SiC (P63mc), Ta on Si's site at the threading edge (a-type) dislocation, 4H polytype, Burgers vector 1/3⟨11-20⟩, line along [0001], glide plane (1-100), lowest core structure found, one defect per 10.1 Å of line by r2SCAN meta-GGA (remark: this method missed its lab check in Si; may not be converged with the cell's size; a better reconstructed core would probably bind less) => defect–dislocation binding energy at midgap E$_{F}$, q = 0 at the core and q = +1 in the bulk, positive for attraction 3.55 eV, defect–dislocation binding energy for q = +1, positive for attraction 3.10 eV, defect–dislocation binding energy for q = 0, positive for attraction 4.42 eV